initially bare cubic TaN(100), after adsorbing 10.4 H per nm², 0.77 nm² cell
functional: r²SCAN+rVV10
remark: a rebuilt layer, which a real surface needn't reach; the slab may be too thin; the starting surface has a lower form
number of broken back bonds per cell: 8

S/Mo(211) with 1.0 S atoms nm⁻² adsorbed on the originally clean surface, 0.97 nm² surface cell
functional: r²SCAN+rVV10
remark: r2SCAN+rVV10's magnetism here may be an artefact
number of broken back bonds per cell: 0

ZrN (100) surface, bare before adsorption, with 7.2 × 10¹⁴ H atoms/cm² adsorbed, 0.84 nm² surface cell
functional: r²SCAN+rVV10
remark: a rebuilt layer, which a real surface needn't reach
number of broken back bonds per cell: 1

OH/H$_2$O-terminated GaN(0001) (3:1, one ligand on every top Ga) after HCl adsorption at 7.6 nm⁻², 1.05 nm² surface cell
functional: r²SCAN+rVV10
remark: a rebuilt layer, which a real surface needn't reach; the polar slab has an unscreened field; the starting surface has a lower form
number of broken back bonds per cell: 8

S/Nb(110) with 19.6 S atoms nm⁻² adsorbed on the originally clean surface, 0.92 nm² surface cell
functional: r²SCAN+rVV10
remark: a rebuilt layer, which a real surface needn't reach
number of broken back bonds per cell: 27

initially bare Au(111), after adsorbing 4.6 F per nm², 0.87 nm² cell
functional: r²SCAN+rVV10
number of broken back bonds per cell: 0